Calculated properties

Task: estimate the HSE06+D3 result for Ag₂ZnSiTe₄ (space group I4̄2m, No. 121).
Answer: calculated least direct gap 1.10 eV, density 5.97 g/cm³ and energy above competing phases 37 meV/atom

Task: estimate the r²SCAN+rVV10 result for K₃BiO₃ (space group P2₁3, No. 198).
Answer: magnetic moment 0.00 μB per atom

Task: estimate the r2SCAN meta-GGA result for ordered Cu₂Te₂.₅Se₀.₅ (space group Pmmn, No. 59).
Answer: magnetic moment 0.00 μB per atom

Q: What does r2SCAN meta-GGA give for TbSb (terbium monoantimonide) (space group Pm3̄m, No. 221)?
A: The formation energy is -0.97 eV per atom.

Q: What does HSE06 hybrid DFT give for La₂Be₂O₅ (BEL) (space group C2/c, No. 15)?
A: The calculated band gap is 5.67 eV.

Task: estimate the derived from AMSET without the carriers' screening of phonons (r²SCAN's bands fitted to HSE06's, with spin-orbit coupling), and from the phonons' Boltzmann equation (r²SCAN) result for Cu₂AlBSe₄ (space group I4̄, No. 82).
Answer: peak figure of merit with holes at 600 K for the lattice scaled from 300 K 0.336

Task: estimate the r2SCAN meta-GGA result for chalcopyrite MgSnAs2 (space group I-42d).
Answer: electronic permittivity by r2SCAN 9.63

Task: estimate the HSE06 hybrid DFT result for Mg₆GeO₈ (space group Fm3̄m, No. 225).
Answer: volume 9.8 Å³ per atom

Task: estimate the isotropic Eliashberg theory in r²SCAN result for NbCuSi (space group P4/nmm, No. 129).
Answer: superconducting temperature by isotropic Eliashberg theory in r2SCAN, with any correction for spin-orbit coupling 0.0 K

Q: What does r²SCAN+DMFT at 600 K with a fixed double counting give for Ru₈Os (space group I4/mmm, No. 139)?
A: The resistivity's change with a tenth of the assumed scattering rate is 86 %.

In experiments on HfN (Fm-3m), the density is 14 g/cm³ (theoretical density).
Task: estimate the r2SCAN meta-GGA result for rock-salt hafnium(III) nitride (space group Fm3̄m, No. 225).
Answer: density 13.86 g/cm³, energy above competing phases 37 meV/atom and states at Fermi level 0.30 per eV per atom

Task: estimate the strained cells' stresses (r²SCAN) result for KNaMg2Si4O10F2 (space group C2/m).
Answer: longitudinal modulus, as AMSET was given it 113 GPa

Q: What does r2SCAN meta-GGA give for Hf₂TcAl (space group P4/mmm, No. 123)?
A: The formation energy is -0.55 eV per atom.

Task: estimate the r²SCAN+rVV10 result for the (112̄) surface plane of C₂F₄ (tetrafluoroethene) (space group P2₁/c, No. 14).
Answer: surface energy 0.13 J/m²

Q: What does r²SCAN+rVV10 give for MgIn₂Bi (space group P4/mmm, No. 123)?
A: The bulk modulus is 45 GPa.

Q: What does r2SCAN meta-GGA give for DyCuGe (space group P6₃mc, No. 186) (remark: 4f moments left out)?
A: The magnetic moment is 0.00 μB per atom.

Q: What does r2SCAN meta-GGA give for Fe2RhGe (space group F-43m)?
A: The volume is 12.7 Å³ per atom.

Task: estimate the r²SCAN+rVV10 result for Mg₂CdSeS₂ (space group P3m1, No. 156).
Answer: volume 19.3 Å³ per atom

Task: estimate the r2SCAN meta-GGA result for the (101) surface plane of Mo₂Si (space group I4/mcm, No. 140).
Answer: surface energy 2.46 J/m²

Task: estimate the G₀W₀@r²SCAN result for TiSCl (space group Pmmn, No. 59).
Answer: narrowing of the bands at the Fermi level by G0W0 from r2SCAN 2 %, occupied bandwidth by G0W0 from r2SCAN 0.91 eV and quasiparticle weight Z at the Fermi level by G0W0 from r2SCAN 0.551

Task: estimate the r²SCAN, from the optical spectrum result for Zr₄N₃ (space group C2/m, No. 12).
Answer: plasma energy of the free electrons 3.98 eV

Q: What does r2SCAN meta-GGA give for YMoN₂ (space group Pnma, No. 62) (remark: without scattering by electrons; metallic, and in good metals electrons carry most of the heat; the lattice part leaves out scattering by electrons, so may be too high)?
A: The lattice thermal conductivity along a at 300 K by the Boltzmann equation in r2SCAN is 21.25 W/(m K), the lattice thermal conductivity along b at 300 K by the Boltzmann equation in r2SCAN is 32.94 W/(m K), the lattice thermal conductivity along c at 300 K by the Boltzmann equation in r2SCAN is 18.65 W/(m K), the mean lattice thermal conductivity with one isotope of each element at 300 K by the Boltzmann equation in r2SCAN is 25.70 W/(m K) and the lattice thermal conductivity in its best direction at 300 K by the Boltzmann equation in r2SCAN is 32.94 W/(m K).

Task: estimate the r²SCAN+rVV10 result for Sc₄GeS₂ (space group R3̄m, No. 166).
Answer: largest atomic moment 0.34 μB, magnetisation 0.12 T, size of the spin polarisation at Fermi level 2 % and lead of parallel spins over the best other order 6 meV per magnetic atom

Q: What does r2SCAN meta-GGA give for Gd2WO6 (space group P212121)?
A: The bulk modulus is 142 GPa.

Task: estimate the HSE06 hybrid DFT result for chalcopyrite LiInTe2 (space group I-42d).
Answer: lattice thermal conductivity along a at 300 K by the Boltzmann equation in HSE06 4.93 W/(m K), lattice thermal conductivity along b at 300 K by the Boltzmann equation in HSE06 4.93 W/(m K), lattice thermal conductivity along c at 300 K by the Boltzmann equation in HSE06 6.95 W/(m K), free path beyond which half of the heat is carried at 300 K by the Boltzmann equation in HSE06 150.2 nm, mean lattice thermal conductivity with one isotope of each element at 300 K by the Boltzmann equation in HSE06 5.71 W/(m K) and share of the heat-carrying phonons' scattering that is by four-phonon collisions at 300 K by the Boltzmann equation in HSE06 22.4 %

Q: What does strained cells' levels (r²SCAN, without spin-orbit coupling) give for Bi₂SeS₂ (space group R3̄m, No. 166)?
A: The holes' deformation potential is 4.8 eV.

Q: What does r²SCAN+rVV10 give for Sc₂GeTe₄ (space group P2/m, No. 10)?
A: The volume is 29.1 Å³ per atom.

Q: What does r²SCAN+rVV10 give for Ga₂GeO₅ (space group P1̄, No. 2)?
A: The shear modulus is 87 GPa and the Young's modulus is 221 GPa.

Task: estimate the r2SCAN meta-GGA result for the (010) surface of Sc2Cu3Al5 (space group Cmc21).
Answer: work function 4.22 eV

Task: estimate the DFT (PBEsol) result for YCoAl₂ (space group Cmcm, No. 63).
Answer: magnetic moment 0.00 μB per atom

Q: What does r2SCAN meta-GGA give for the (112̄3) surface plane of Hf₂VIr₃ (space group R3̄m, No. 166)?
A: The work function is 4.35 eV.

Task: estimate the r2SCAN meta-GGA result for Ba₂Ag₆As₅ (space group I4/mmm, No. 139).
Answer: density 7.28 g/cm³, energy above competing phases 35 meV/atom, cohesive energy 3.17 eV/atom and states at Fermi level 0.21 per eV per atom